Computed values

The reaction CHO2* + H* → H2 + CO2* at a full inhibitor layer of HCOOH (bound by HCOOH + OH* → CHO2* + H2O; 4.5 per nm²) on a-Al<sub>2</sub>O<sub>3</sub> slab with 7.2 surface OH per nm² (1.11 nm² of surface per supercell) was studied in optB88-vdW//r²SCAN+rVV10 (remark: r2SCAN+rVV10 missed its lab check on layers' densities and losses; one patch of a glass that a learned potential made; the slab has a lower form), where its maximum barrier from a local minimum on the reaction path equals 1.94 eV.